Simulation summary

- graphite(0001), one impact of a neutral 36 eV Ar atom, incident along the normal, aimed at a point 0.1 Å from the highest C atom, on a line that passes 0.10 Å from C at the top and 1.36 Å from C at the top, slab at 0 K: r2SCAN molecular dynamics (remark: one trajectory, not a mean) kinetic energy of the remaining atoms at the end of the simulation (163 fs) 12.88 eV, ΔE_pot at end of run (163 fs) 10.37 eV, time-integrated power lost through damping to the surrounding solid at the end of the 163 fs trajectory 5.00 eV
- the gas-phase dissociative electron attachment e⁻ + SnMe(OMe) → Sn(OMe) + CH3⁻: r2SCAN-D4//ωB97X-D3(BJ) (remark: not checked against measurements) thermochemical reaction threshold ΔE(0 K) 2.42 eV
- (101) face of alpha-cristobalite (SiO2) bearing 4.9 silicon-bonded CH3 groups per square nanometer, O atom (in O2; bonded to O, and to C of the surface) of reacted O2 (turned into CH3O2 (with CH3 from the slab, on Si)), 0.61 nm⁻² coverage: r2SCAN+rVV10 (remark: other products may be lower) internuclear distance of the oxygen-oxygen bond 1.47 Å, O–C(surf) bond length 1.41 Å, height z (z = 0 at the top heavy atom of the adsorbate-free surface) 0.1 Å
- monoclinic hafnium dioxide (No. 14), substitutional rhenium impurity at the hafnium site, total magnetic moment 1 μB for q = +2 and 2 μB for q = +1: HSE06 (remark: the host also self-traps holes; such barriers missed their lab check, and real ones can be far lower) non-radiative hole-capture barrier by Marcus theory, starting from charge state +1 0.19 eV
- OH-terminated amorphous InGaZnO4 (6.9 OH/nm²), reaction O-H* + O-SiCl3* → (O)2SiCl2* + HCl (later ligand exchange; following O-H* + SiCl4 → O-SiCl3* + HCl; the grafted Si is bonded to one O of the surface), 1.16 nm² supercell: r2SCAN+rVV10 (remark: not checked against measurements; may be largely strain; one patch of a glass that a learned potential made) E_rxn to fully separated products 0.15 eV, pre-desorption reaction energy (to adsorbed products) -0.32 eV, desorption energy of the gas-phase product 0.47 eV
- monoclinic Al7BN8 (No. 8), substitutional ruthenium impurity at the boron site, alloy with an ordered atomic arrangement: r2SCAN with HSE06 band edges (remark: less sure for a partly filled d or f shell; a charge may not be stable; an unsure finite-size correction; the host's gap may be too narrow) (+3/+2) CTL above the VBM 0.20 eV, (+3/+2) CTL below the CBM 4.88 eV
- gaseous InCl(NMe2), name: chloro(dimethylamido)indium: ωB97M-V without VV10//ωB97X-D3(BJ) (remark: not checked against measurements) mean static electronic polarisability 14.6 Å³
- TaSi2(10-12) slab with one Ni atom substituted at the Ta site 0.8 Å below its Si-terminated surface: RPBE on rescaled rev-vdW-DF2 geometries (remark: the same calculation in rev-vdW-DF2 missed its lab check on pure metals) energy of substituting an atom from ferromagnetic solid nickel for tantalum, with the removed atom going to solid tantalum 0.74 eV, segregation energy relative to the equivalent site 4.2 Å below the surface (negative if this site is favored) -1.52 eV
- MgO:Be (rock salt, 1 Be_Mg in 16 f.u.), monoclinic Cm film, (001) epitaxy, isotropic in-plane strain -2%, pseudocubic b ≥ a: GGA-PBEsol (remark: the same calculation in PBEsol on the r2SCAN+rVV10 structure missed its lab check) a-axis high-frequency permittivity ε_∞ 3.15, ε_∞ (E ∥ b) 3.15, cc component of the high-frequency dielectric tensor ε_∞ 3.22
- reaction MeCpH* → (MeCp)* + H* on Rh(211), MeCpH: 1-methylcyclopentadiene: r2SCAN+rVV10//rev-vdW-DF2 (remark: not checked against measurements; the slab's lower magnetic state isn't used) energy of reaction with all species adsorbed separately -0.34 eV
- amorphous gallium-zinc oxide (1:1 Ga:Zn), O atom (neighbours Zn at 1.91 Å (which has 2 O), Zn at 2.00 Å (4 O), Zn at 2.03 Å (5 O), Zn at 2.05 Å (4 O); 3.24 Å from the defect) at an O vacancy holding one H (charge 0; as H on metal; the missing O was bonded to 2 Ga and 2 Zn; nearest metals Zn at 1.9 Å, Ga at 2.1 Å, Ga at 2.1 Å, Zn at 2.3 Å and Zn at 3.2 Å): r²SCAN (remark: not checked against measurements; a learned potential made the glass; this form is never the stable one in HSE06) isotropic component of the ¹⁷O hyperfine tensor -37.3 MHz, ¹⁷O hyperfine coupling A_xx (smallest-magnitude principal value) -25.1 MHz, principal ¹⁷O hyperfine coupling constant of intermediate magnitude -25.4 MHz, principal ¹⁷O hyperfine coupling constant of largest magnitude -61.3 MHz
- Zn at the coincidence interface of Mo(001) with TiN(001), one solute atom per 0.79 nm², matched at 8:9 surface cells, rotated by 45°, TiN strained by -0.7% and -0.7%: r²SCAN (remark: not checked against measurements; an idealized interface, with no sites tried inside the TiN) ΔE_seg^s, bulk Mo substitutional site → TiN fracture surface (negative if segregation is favored) 0.72 eV